DFT results

Compound  Space group  Theory  Computed E$_{g}$ [eV]
Ti$_{2}$O$_{3}$S  C2  HSE06 hybrid DFT  1.4
K2LiCuF6  Fm-3m  HSE06 hybrid DFT  4.0
LiGaTeS  Pna2$_{1}$  HSE06 hybrid DFT  3.2
Rb$_{6}$HgSe$_{4}$  P6$_{3}$mc  HSE06 hybrid DFT  2.2
Zn$_{2}$GaTaN$_{4}$  I-4  r2SCAN meta-GGA  2.8
K$_{2}$ZnTiSe$_{4}$  P2$_{1}$  r²SCAN+rVV10  1.7
BiCO$_{2}$I$_{3}$  P4mm  HSE06 hybrid DFT  1.4
CsGaH$_{4}$  Imm2  HSE06 hybrid DFT  6.0